Computed values

orthorhombic perovskite calcium titanium oxide, phosphorus dopant on an oxygen site (5-fold site), 1/24 substitution by DFT-PBEsol (remark: doubtful) -> calculated widest gap in the density of states around EF 0.686 eV [experimental value: undoped CaTiO3 (orthorhombic, Pnma): band gap 3.6 eV]